{"formula": "aqueous cleavage of the B-O bond of B(OH)2-OPO(OH)2 (a cluster model of borophosphosilicate glass) by F⁻", "case": "1 M etchant, 3 more waters treated explicitly, associative channel", "xc": "LC-ωPBE-D3(BJ)/SMD//B3LYP-D4", "remark": "this method missed its lab check", "Gibbs free energy of association of the separated reactants into the reactant complex at 25 °C [kJ mol⁻¹]": -25.0, "free energy of TS1 (B–F formation with H transfer) relative to the isolated reactants at 25 °C [kJ mol⁻¹]": 5.3, "Gibbs free energy of the intermediate (adduct) relative to the separated reactants at 25 °C [kJ mol⁻¹]": -35.6, "Gibbs free energy of TS2 (B–O bond cleavage) relative to the separated reactants at 25 °C [kJ mol⁻¹]": 3.0, "ΔG(separated reactants → product complex) at 25 °C [kJ mol⁻¹]": -33.2}
{"formula": "hydrogen interstitial (H_i) in low-density amorphous InGaZnO4, density 5.53 g/cc", "case": "168-atom supercell, sample 3", "xc": "HSE06 (relaxed in HSE06) + transition-state theory with r2SCAN prefactors", "remark": "a learned potential made the glass; the activation energy is too high, to judge by measurements; the highest saddle's energy is only estimated", "log10 diffusion coefficient (cm²/s) of the defect with charge +1 at T = 100 °C": -19.8, "log10 diffusion coefficient (cm²/s) of the defect with charge +1 at T = 200 °C": -16.2, "log10 diffusion coefficient (cm²/s) of the defect with charge +1 at T = 300 °C": -13.8, "log10 diffusion coefficient (cm²/s) of the defect with charge +1 at T = 400 °C": -12.1}
{"formula": "the reaction SiHOC(CH3)(CHC(CH3)(O))* → SiOC(CH3)(CHC(CH3)(O))* + H* on Rh(211)", "xc": "RPBE//rev-vdW-DF2", "remark": "a bond is so stretched that an adsorbate may be little more than its pieces", "activation barrier relative to the adsorbed reactant [eV]": 0.00}
{"formula": "α-cristobalite SiO2(101) slab bearing 4.9 single silanols (≡Si-OH) per square nanometer of surface", "case": "band of the torsion of OH bonded to Si (mixed with the bend of HfH bonded to five C, N and O; the lower in wavenumber of 2 such; one mode per cell) at the reacting site after the step O-Hf(C5H5)(NMe2)2* → O-HfH(C5H5)(NMe2)* + MeN=CH2 (earlier: HfCp(NMe2)3 binds at O-H and loses NMe2 as HNMe2), A_cell = 1.6 nm²", "xc": "rev-vdW-DF2", "remark": "such values missed their lab check in r2SCAN+rVV10; the product may have lower forms; less sure, as it couples to atoms that were held", "harm. freq. [cm^-1]": 441}
{"formula": "InSb", "sg": "F-43m, no. 216", "case": "As on In's site at the intrinsic stacking fault on (111), charge state 0", "xc": "r2SCAN (VASP)", "remark": "not checked against measurements; the reference site may not be converged; no larger than its uncertainty", "change in the fault energy per 1% of sites (of the In sites, estimated for a dilute random solution) [mJ/m²]": -0.4}
{"formula": "otherwise hydrogen-terminated Si(001) 2x1 surface with rebonded SB-type steps", "case": "reaction SiH4(g) → SiH3* + H* (dissociative adsorption) at the two atoms of the upper terrace's last dimer (bare Si and bare Si), lateral cell area of 4.73 nm²", "xc": "r2SCAN+rVV10", "new Si-Si bond length in the product [Å]": 2.34, "H-Si bond length of the newly formed bond in the product [Å]": 1.49}
{"formula": "a-Al2O3 with an OH site density of 7.2 sites/nm²", "case": "reaction Mo(C6H6)2 → Mo(C6H6)* + C6H6 at a full inhibitor layer of acetylacetone (enol) (bound by Hacac + OH* → C5H7O2* + H2O; 3.6 per nm²), less one molecule per cell,, slab cell with a surface area of 1.11 nm²", "xc": "HSE06-D3(BJ)//r2SCAN+rVV10", "remark": "not checked against measurements; a lower path may exist; a structure isn't fully relaxed; from a constrained structure, not a true saddle; one patch of a glass that a learned potential made; the constraint may raise the top; the slab has a lower form; the true top may be higher", "saddle-point energy relative to the isolated reactants [eV]": 2.09, "ΔE_TS, inhibited minus uninhibited surface, each at its best site [eV]": 1.27}
{"formula": "pre-fluorinated monoclinic HfO2(-111) (rearranged, F-bearing) that has lost 3.1 O/nm² and gained 2 F in place of each lost atom", "case": "removal of one surface atom as HfF4(g), A = 1.31 nm² per surface cell", "xc": "rev-vdW-DF2//r2SCAN+rVV10", "remark": "not checked against measurements; a rebuilt layer, which a real surface needn't reach; an upper bound", "removal energy at the easiest site found, with any ligands taken from the surface [eV]": 1.86}
{"formula": "cyclo[C(C(CH)(CH3))CHCHC(CH3)CHCH] adsorbate on the (10-11) surface of ruthenium", "xc": "rev-vdW-DF2", "remark": "this method missed its lab check", "E_f (vs. CH4(g), H2(g)) [eV]": 6.24}
{"formula": "the reaction 8 Al(CH3CH(CH2)CH3)3(g) + 1/2 [Ta(CH3O)5]2(g) → Al3Ta(s) + 5 Al(CH3CH(CH2)CH3)2(CH3O)(g) + 14 CH3C(CH2)CH3(g) + 7 H2(g)", "xc": "ωB97M(2) with measured sublimation enthalpies and rev-vdW-DF2's formation energy of the solid", "remark": "the same calculation in ωB97M-V missed its lab check", "enthalpy of reaction at 298 K [eV]": 8.86}
{"formula": "polar orthorhombic (Pca2_1) HfO2, V on 12.5% of cation sites, compensating cation vacancies on 3.12% of cation sites", "case": "unstressed, disorder represented by a single Hf27V4O64 quasirandom cell", "xc": "r2SCAN+rVV10", "mean V charge state from Bader partitioning, positive for electron loss [e]": 2.34, "mean Hf charge state from Bader partitioning, positive for electron loss [e]": 2.73, "mean O charge state from Bader partitioning, positive for electron loss [e]": -1.30}
{"formula": "Ag at the Σ3(111)[1-10] symmetric tilt CTB of fcc Cu", "case": "solute in place of Cu, solute density per area 6.02 nm⁻²", "xc": "PBEsol + Landauer transport", "remark": "the same calculation in r2SCAN missed its lab check on pure metals' clean boundaries; the solute hardly binds there; the solute's site lies off the boundary plane; may not be converged", "ΔRA relative to the clean boundary [fΩ m²]": 0.058, "specific resistance (resistance × area) [fΩ m²]": 0.0847, "electron reflection coefficient R (mean) [%]": 8.62, "G/A (Landauer) [×10¹⁵ S/m²]": 1.019}
{"formula": "cubic CTa", "case": "O diffusing interstitially, path: the lowest for long-range travel", "xc": "DFT-PBEsol", "remark": "not checked against measurements", "lowest principal value of the migration dipole tensor, P_saddle − ⟨P_ground⟩ with the ground state averaged over its orientations (positive when it dilates the lattice) [eV]": -3.9, "intermediate principal value of the saddle-point elastic dipole tensor relative to the orientation-averaged ground state (positive = expansive) [eV]": -0.3, "maximum eigenvalue of the elastic dipole difference P_saddle − ⟨P_gs⟩, with ⟨ ⟩ the average over orientations (positive = expansive) [eV]": -0.3}
{"formula": "an N dangling bond (backed by three Ga) near the interface of Si3N4 on the polar faces of Al0.25Ga0.75N", "case": "1.0 Å into the Al0.25Ga0.75N from interface 2, the N face, (000-1), of Al0.25Ga0.75N against Si3N4", "xc": "DFT (r2SCAN)", "remark": "one site in one model; shallow levels aren't counted", "equilibrium charge state with E_F = E_VBM of Al0.25Ga0.75N [e]": 0.00, "q(E_F = E_CBM), Al0.25Ga0.75N [e]": -1}
{"formula": "substrate-free ZrO2 film 8 cation layers thick, cut parallel to the (100) plane of the tetragonal P42/nmc crystal", "case": "top and bottom surfaces each with 1 HCl added per 37 Å², Miller indices of the 3.6 × 3.6 × 5.2 Å cell", "xc": "r2SCAN+rVV10", "remark": "not checked against measurements", "mean Cl–cation distance for Cl atoms bonded to 1 cation at the surface [Å]": 2.43, "Bader charge averaged over surface Cl atoms with 1 cation–Cl bond [e]": -0.69, "⟨d_M–O⟩ for surface μ_3-O [Å]": 2.11, "mean QTAIM charge of surface O with 3 nearest-neighbour cations [e]": -1.30, "average M–OH bond length for surface OH coordinated to 2 cations [Å]": 2.22, "mean Bader charge of surface μ_2-OH [e]": -0.71}
{"formula": "F⁻-induced rupture of the Si–Si bond in the model silicon cluster Si(SiH3)(OH)2-SiH3 in water with NH4⁺ present", "case": "3 more waters included explicitly, 1 mol dm⁻³ etchant with its components already associated, proceeds associatively", "xc": "LC-ωPBE-D3(BJ)/SMD//B3LYP-D4", "remark": "this method missed its lab check", "activation free energy at 25 °C (largest rise from the reactants or any earlier minimum) [kJ mol⁻¹]": 63.9, "log10(k_Eyring/s⁻¹) per bond at 25 °C with 1 mol/L pre-associated etchant": 1.6}
{"formula": "gas-phase dissociative electron attachment e⁻ + Si(iBu)F2 → SiF2 + iBu⁻", "xc": "r2SCAN-D4//ωB97X-D3(BJ)", "remark": "not checked against measurements", "thermodynamic energy threshold E_thr at 0 K [eV]": 1.87}
{"formula": "interstitial C at the Σ3 (111)[1-10] symmetric tilt grain boundary in bcc Mo", "case": "one C atom per 0.17 nm² of boundary, pulled along its normal at 0 K with the lateral lattice held, 30-site bicrystal 4.5 Å across at its narrowest with boundaries 14 Å apart, strain counted from the clean bicrystal's length, tension positive", "xc": "DFT-PBEsol", "stress along the loading direction at 18% strain [GPa]": 37.3}
{"formula": "amorphous In-Zn oxide (In:Zn = 1:3)", "case": "O atom (of a hydroxyl; neighbours Zn at 1.96 Å (which has 4 O), In at 2.13 Å (6 O); H at 0.966 Å; 0.97 Å from the defect) at interstitial H (charge -1; as a hydroxyl; nearest metals Zn at 2.4 Å, In at 2.5 Å, Zn at 2.6 Å, In at 2.6 Å and Zn at 2.8 Å)", "xc": "DFT (r2SCAN)", "remark": "such values missed their lab check; a learned potential made the glass; metals trap two of the electrons, and in HSE06 such forms are almost never as stable as charge +1; includes a lasting rearrangement of the glass", "electric quadrupole coupling constant C_Q of the O-17 nucleus [MHz]": -6.37, "asymmetry parameter η of the electric field gradient tensor": 0.80}
{"formula": "W–O bond scission in aqueous WO2(OH)-OWO2OH, a molecular model of WO3, by H2O with the aid of NH3", "case": "1 M etchant, +3 explicit H2O, hydrolytic cleavage", "xc": "r2SCAN-D4/SMD//B3LYP-D4", "remark": "this method missed its lab check; the change with temperature is unreliable; the metal has fewer neighbors than in many solids, so may react far more easily than its film; the metal may hold too few waters; ωB97M-V's barriers on metals are below measured ones; forms with a further bridge, which can be much lower, were left out", "common logarithm of the transition-state theory (TST) rate per bond per second in 1 molar etchant at 80 °C": 6.4}
{"formula": "reaction Ti(CH3CH(CH3)O)* → Ti(CH3C(CH3)O)* + H* on Al-terminated γ-TiAl(110)", "xc": "harmonic transition-state theory on optB88-vdW//rev-vdW-DF2", "remark": "the same calculation in rev-vdW-DF2 missed its lab check on barriers; the barrier may be too low, as DFT didn't follow the whole path", "lg(k_fwd/s⁻¹) at 200 °C": 5.1, "lg(k_fwd/s⁻¹) at 300 °C": 6.4, "lg(k_fwd/s⁻¹) at 400 °C": 7.3, "log10 k_b (s⁻¹ per site, unit coverages) at 300 °C": 6.6}
{"formula": "pair of bare W(110) and, as its reference, amorphous SiO2 with 4.1 OH/nm²", "case": "initial uptake of HfCl4 after the inhibitor pentanenitrile (100 Pa; a layer with a one-molecule gap in each cell wherever it stays), precursor pressure of 10 Pa", "xc": "transition-state theory on optB88-vdW//r2SCAN+rVV10 (no better than guessing on published processes)", "remark": "r2SCAN+rVV10 missed its lab check on sticking probabilities; first steps on ideal surfaces, not a film's selectivity; one patch of a glass that a learned potential made; the slab has a lower form; this approach missed its lab check on selectivity; uptake on W(110) may be too high", "orders of magnitude by which uptake on W(110) is faster than on SiO2 at 150 °C": 0.0, "orders of magnitude by which uptake on W(110) is faster than on SiO2 at 250 °C": 0.0}
{"formula": "gaseous Co(CO)(NO)⁻", "case": "doublet, anion of: carbonyl(nitrosyl)cobalt", "xc": "ωB97X-D3(BJ)", "Co–C interatomic distance [Å]": 1.710, "Co–N interatomic distance [Å]": 1.794, "C–Co–N angle [deg]": 180}
{"formula": "CCHCHCCHC* → CHCCHCHC* + C* on the Si-terminated C49-TiSi2(021) surface (a < c < b)", "xc": "r2SCAN+rVV10//rev-vdW-DF2", "remark": "the same calculation in rev-vdW-DF2 missed its lab check", "activation barrier relative to the adsorbed reactant [eV]": 1.66}